DFT results

Within r2SCAN meta-GGA, ordered TiGe0.75Si0.25 (space group No. 11) is found to have a plasma frequency ω_p of 2.0 eV, a root-mean-square Fermi velocity of 0.35 ×10⁶ m/s, an ω_log of 24 meV, a root-mean-square phonon energy ħω_2 weighted by electron–phonon coupling of 28 meV, an electron-phonon coupling constant λ times mean square phonon energy of 90 meV² and a λ-weighted median phonon energy of 26 meV.